Simulation summary

Crystal  System  Functional  Remark  Result
bare (0001) face of ruthenium  reaction Hf(NMe2)4 → C8H23HfN4* + H* (by C-H scission; Hf(NMe2)4 = tetrakis(dimethylamido)hafnium) at a full inhibitor layer of diethyl disulfide (bound by Et2S2 → 2 C2H5S*; 2.5 per nm²), 1.57 nm² surface unit cell  rev-vdW-DF2//r2SCAN+rVV10  not checked against measurements; the inhibitors move aside, over an unknown barrier  transition-state energy (relative to the separated reactants) 0.69 eV; activation barrier (from the adsorbed state) 1.28 eV; shift of the transition-state energy by the inhibitor (inhibited less uninhibited surface, each at its best site) 3.53 eV; reaction energy (from the separated reactants to the adsorbed products) 0.48 eV
TiN(100) (clean surface)  reaction MoCl5 → MoCl4* + Cl* at a full inhibitor layer of acetone (bound by acetone → C3H5O* + ½ H2; 3.4 per nm²), 1.78 nm² supercell, gas pressure 10 Pa  transition-state theory on optB88-vdW//r2SCAN+rVV10  not checked against measurements; from a constrained structure, not a true saddle; with estimated vibrations  log10 of the reverse rate constant in s⁻¹ (400 °C) 9.5; log10 of the reaction probability per collision (400 °C) 0.0
a-Al2O3 slab with 7.2 surface OH per nm²  MoCl5 adsorbed on a full inhibitor layer of benzoic acid (bound by PhCOOH + OH* → C7H5O2* + H2O; 4.5 per nm²), less one molecule per cell,, 1.11 nm² surface unit cell  HSE06-D3(BJ)//r2SCAN+rVV10  not checked against measurements; one patch of a glass that a learned potential made; the slab has a lower form  molecular adsorption energy (negative if bound) -0.88 eV
a-SiO2 slab with 4.1 surface OH per nm²  reaction O-[C5H10F3Si]* + HfCl4 → O-HfCl3* + [C5H10F3Si]Cl at a full inhibitor layer of (dimethylamino)dimethyl(3,3,3-trifluoropropyl)silane (bound by SiMe2(C2H4CF3)(NMe2) + H* → SiC5H10F3* + C2H7N; 2.1 per nm²), 1.45 nm² supercell, gas pressure 10 Pa  transition-state theory on HSE06-D3(BJ)//r2SCAN+rVV10  not checked against measurements; one patch of a glass that a learned potential made; the slab has a lower form; with estimated vibrations  log10 of the rate constant of the reaction from the adsorbed state in s⁻¹ (250 °C) -6.9
GaN(0001) with θ(OH) = 0.75 and θ(H2O) = 0.25 per top-layer Ga atom  reaction O-H* + MoF6 → O-MoF5* + HF, 1.05 nm² supercell, gas pressure 10 Pa  transition-state theory on ωB97M-V//r2SCAN+rVV10  r2SCAN+rVV10 missed its lab check on sticking probabilities; a higher saddle may lie on the way; the polar slab has an unscreened field; the slab has a lower form  log10 of the reverse rate constant in s⁻¹ (250 °C) 10.3; log10 of the reaction probability per collision (250 °C) 0.0
a-HfO2 slab with 6.7 surface OH per nm²  tris(methylcyclopentadienyl)yttrium adsorbed on a full inhibitor layer of aniline (bound by aniline + OH* → C6H6N* + H2O; 4.2 per nm²), less one molecule per cell,, 1.19 nm² surface unit cell  r2SCAN+rVV10  one patch of a glass that a learned potential made  shortest distance from the molecule's Y to an inhibitor's C 3.35 Å; height of the precursor's Y above the undisturbed layer's top heavy atom 1.2 Å; net Bader charge of the adsorbed molecule -0.01 e
Co native oxide surface model: wurtzite CoO(0001), 5.7 OH/nm², all bridging  reaction [C5H7O2]* + MoO2Cl2 → Cl* + [C5H7O2]MoO2Cl* at a full inhibitor layer of acetylacetone (enol) (bound by Hacac + OH* → C5H7O2* + H2O; 2.8 per nm²), less one molecule per cell,, 1.40 nm² surface unit cell  r2SCAN+rVV10  -  reacting Mo-O distance at the transition state 2.59 Å; reacting Cl-Co distance at the transition state 2.54 Å; reacting Mo-Cl distance at the transition state 2.86 Å; reacting O-Co distance at the transition state 2.51 Å
bare (110) face of molybdenum  reaction Si(OH)(OtBu)3 → Si(OtBu)3* + OH* (Si(OH)(OtBu)3 = tris(tert-butoxy)(hydroxy)silane) at a full inhibitor layer of (dimethylamino)trimethylsilane (bound by SiMe3(NMe2) → SiC5H14N* + ½ H2; 2.0 per nm²), less one molecule per cell,, 1.54 nm² surface unit cell  r2SCAN+rVV10  not checked against measurements  reaction energy (from the separated reactants to the adsorbed products) -1.32 eV
amorphous InGaZnO4 with 6.9 OH per nm²  reaction O-H* + Ru(PhEt)(Et-chd) → O-Ru(Et-chd)(PhEt·H)* (Ru(PhEt)(Et-chd) = (1-ethyl-1,4-cyclohexadiene)(ethylbenzene)ruthenium), 1.16 nm² cell, gas at 10 Pa  transition-state theory on optB88-vdW//r2SCAN+rVV10  r2SCAN+rVV10 missed its lab check on sticking probabilities; a higher saddle may lie on the way; a lower path may exist; an unconfirmed saddle; crowded by its periodic images; from a constrained structure, not a true saddle; one patch of a glass that a learned potential made; the product can fall back, so it assumes a further step that takes 1 s; the slab has a lower form; with estimated vibrations  log10 of the net rate per site in s⁻¹, ignoring competing reactions (150 °C) -9.8; log10 of the net rate per site in s⁻¹, ignoring competing reactions (250 °C) -10.3; log10 of the net rate per site in s⁻¹, ignoring competing reactions (350 °C) -11.2; log10 of the net rate per site in s⁻¹, ignoring competing reactions (450 °C) -11.9
bare Cu(111)  reaction Ru(tmm)(CO)3 → Ru(tmm)(CO)2* + CO* (Ru(tmm)(CO)3 = tricarbonyl(trimethylenemethane)ruthenium) at a full inhibitor layer of methanesulfonic acid (bound by MeSO3H → CH3SO3* + ½ H2; 5.4 per nm²), less one molecule per cell,, 1.48 nm² cell, gas at 10 Pa  transition-state theory on rev-vdW-DF2//r2SCAN+rVV10  not checked against measurements; from a constrained structure, not a true saddle; the inhibitors move aside, over an unknown barrier; the product can fall back, so it assumes a further step that takes 1 s; the reference layer relaxed to a lower form; with estimated vibrations  log10 of the net rate per site in s⁻¹, ignoring competing reactions (150 °C) -23.0
hydrogen-passivated Si0.5Ge0.5(100)-(2×1) surface with a single H on every dimer atom  reaction Ge-H* + Ru(dmbd)(CO)3 → Ge-Ru(CO)3(dmbd·H)* (Ru(dmbd)(CO)3 = tricarbonyl(2,3-dimethylbutadiene)ruthenium), 1.22 nm² surface unit cell  optB88-vdW//r2SCAN+rVV10  not checked against measurements; one random arrangement of the alloy  reaction energy (from the separated reactants to the adsorbed products) -0.62 eV
Si(100)-(2×1):Cl with one Cl per dimer atom  reaction RuO4 → RuO3* + O* (opening one of the surface's Si-Si bonds, with one of its O inserted into a bond of the surface), 1.18 nm² supercell, gas pressure 10 Pa  transition-state theory on rev-vdW-DF2//r2SCAN+rVV10  this method missed its lab check on sticking probabilities; a higher saddle may lie on the way; a lower, reacted state exists; a structure isn't fully relaxed  log10 of the reaction probability per collision (250 °C) 0.0